First-principles data

When the etch step (*O)3SiF + HF(g) → (*O)2SiF2 + *OH (HF breaking the Si-O back bond; biaxially strained by -2%) on α-cristobalite SiO2(101) with 4.9 single silanols per nm² (1.57 nm² cell) is calculated with HSE06-D3(BJ)//r²SCAN+rVV10 with a ωB97M-V cluster correction (remark: not checked against measurements), the reactant adsorption energy (negative if bound) is -0.63 eV and the energy change on forming the product from the separated reactants is 0.21 eV.